DFT results

r²SCAN ΔSCF on r²SCAN+rVV10 geometries run on bare Ta(110), Cl atom (bonded to 3 Ta of the surface; one of 5 alike) of reacted Si2Cl6 (split into ClSi (on Ta), 5 × Cl (on Ta) and Si (on Ta)), coverage 0.81 per nm² (remark: not checked against measurements; other products may be lower) finished: BE(Cl 2p3/2) + Φ(adsorbate-free surface) − BE(Cl 2p3/2, Cl bonded to Si in Si2Cl6 gas) = -2.06 eV, Cl 2p3/2 BE shift, initial-state part (adsorbate-free surface WF added, reference: Cl bonded to Si in gas-phase Si2Cl6) = 0.80 eV, Cl 2p3/2 BE shift due to final-state effects, referenced to Cl bound to Si in Si2Cl6 vapor (WF of the adsorbate-free surface added to the BE) = -2.86 eV
HSE06 ΔSCF on r²SCAN+rVV10 geometries run on Si(100)-2×1 surface saturated with H–Si–Si–NH2 dimers, all oriented the same way within a row, Cl atom (bonded to Si; Cl-Si 2.11 Å; one of 3 alike) of intact adsorbed SiCl4, coverage = 0.85/nm2 (remark: not checked against measurements) finished: ΔBE(Cl 2p3/2) vs. Cl bonded to Si in SiCl4(g) = -3.08 eV
RPBE ΔSCF on r²SCAN+rVV10 geometries run on W(110) with half a monolayer of O adsorbed at three-fold hollows in a (2×1) pattern, Cl atom (in Cl3Hf; bonded to Hf, and to W of the surface) of reacted HfCl4 (split into Cl3Hf (on O and W) and Cl (on W)), coverage = 0.88/nm2 (remark: not checked against measurements; other products may be lower) finished: BE(Cl 2p3/2) + Φ(adsorbate-free surface) − BE(Cl 2p3/2, Cl bonded to Hf in HfCl4 gas) = -2.10 eV
HSE06 ΔSCF on r²SCAN+rVV10 geometries run on clean monoclinic HfO2(001) slab, Cl atom (in Cl3Si; bonded to Si; one of 2 alike) of reacted SiCl4 (split into Cl3Si (on Hf and O) and Cl (on Hf)), coverage = 0.95/nm2 (remark: not checked against measurements; the surface is metastable, as it has a lower form; includes a rearrangement of the slab; other products may be lower) finished: ΔBE(Cl 2p3/2) vs. Cl bonded to Si in SiCl4(g) = -0.68 eV
r²SCAN ΔSCF on r²SCAN+rVV10 geometries run on bare Mo(110), Cl atom (in Cl3OW; bonded to W, and to 2 Mo of the surface) of reacted WOCl4 (split into Cl3OW (on Mo) and Cl (on Mo)), coverage 0.89 per nm² (remark: not checked against measurements; other products may be lower) finished: BE(Cl 2p3/2) + Φ(adsorbate-free surface) − BE(Cl 2p3/2, Cl bonded to W in WOCl4 gas) = -1.62 eV, Cl 2p3/2 BE shift, initial-state part (adsorbate-free surface WF added, reference: Cl bonded to W in gas-phase WOCl4) = 0.97 eV, Cl 2p3/2 BE shift due to final-state effects, referenced to Cl bound to W in WOCl4 vapor (WF of the adsorbate-free surface added to the BE) = -2.59 eV
r²SCAN ΔSCF on r²SCAN+rVV10 geometries run on clean monoclinic ZrO2(-111) slab, Cl atom (bonded to Ta, and to Zr of the surface; one of 2 alike) of intact adsorbed TaCl5, coverage = 0.75/nm2 (remark: not checked against measurements) finished: Cl 2p3/2 CLS relative to gas-phase TaCl5 (Cl bonded to Ta, averaged over 5 atoms) = -2.11 eV, Cl 2p3/2 initial-state CLS relative to the Cl bonded to Ta in the free TaCl5 molecule, mean of 5 such atoms = -0.99 eV, ΔEFS(Cl 2p3/2) relative to the mean over 5 Cl atoms bonded to Ta in gaseous TaCl5 = -1.12 eV
RPBE ΔSCF on r²SCAN+rVV10 geometries run on clean cubic TaN(100) in a distorted geometry, Cl atom (bonded to Ta, and to Ta of the surface; one of 4 alike) of intact adsorbed TaCl5, coverage = 0.65/nm2 (remark: not checked against measurements; the thin slab distorts; the surface is metastable, as it has a lower form; the slab is probably too thin, so it may be 0.4 eV off) finished: ΔEB(Cl 2p3/2) + Φ(adsorbate-free surface), relative to the average over 5 Cl bonded to Ta in gaseous TaCl5 = -3.24 eV
RPBE ΔSCF on r²SCAN+rVV10 geometries run on bare (111)-oriented aluminum surface, Cl atom (bonded to Mo) of intact adsorbed MoCl5, coverage = 0.91/nm2 (remark: not checked against measurements; may be in another magnetic state; a charge-transfer final state, so the main line may lie higher) finished: BE(Cl 2p3/2) + Φ(adsorbate-free surface) − BE(Cl 2p3/2, Cl bonded to H in HCl gas) = -6.75 eV
PBEsol ΔSCF on r²SCAN+rVV10 geometries run on bare (111)-oriented nickel surface, Cl atom (in Cl4Mo; bonded to Mo, and to 2 Ni of the surface; one of 2 alike) of the adsorbed product of the step MoCl5 → MoCl4* + Cl*, coverage = 1.20/nm2 (remark: not checked against measurements; the product may have lower forms) finished: BE(Cl 2p3/2) + Φ(adsorbate-free surface) − BE(Cl 2p3/2, Cl bonded to H in HCl gas) = -3.47 eV
RPBE ΔSCF on r²SCAN+rVV10 geometries run on 0.25 ML O(fcc)/Ir(111)-(2×2), Cl atom (bonded to Mo, and to Ir of the surface; one of 2 alike) of intact adsorbed MoCl5, coverage = 0.98/nm2 (remark: not checked against measurements; may be in another magnetic state; at best metastable, as a reacted form is lower; a bond of the surface opens) finished: BE(Cl 2p3/2) + Φ(adsorbate-free surface) − BE(Cl 2p3/2, Cl bonded to H in HCl gas) = -4.18 eV
r²SCAN ΔSCF on r²SCAN+rVV10 geometries run on pristine β-Ga2O3(010), Cl atom (bonded to 2 Ga of the surface) of reacted MoO2Cl2 (split into ClMoO2 (on Ga and O) and Cl (on Ga)), coverage = 0.73/nm2 (remark: not checked against measurements; the surface is metastable, as it has a lower form; other products may be lower) finished: ΔBE(Cl 2p3/2) vs. Cl bonded to Mo in MoO2Cl2(g) = -1.23 eV, Cl 2p3/2 binding-energy shift excluding final-state relaxation, relative to Cl bound to Mo in gaseous MoO2Cl2 = 0.02 eV, final-state component ΔE_final of the Cl 2p3/2 shift from Cl bonded to Mo in MoO2Cl2 gas = -1.25 eV